Crystal, Space group, Case, Theory, E(ε) − E(0) [meV atom⁻¹], "σ (uniaxial, tension positive) [GPa]"
Zr2CoSi2, C2/m, +1.5% uniaxial strain along [001], SevenNet-0 (machine-learned potential), 1.519, 1.997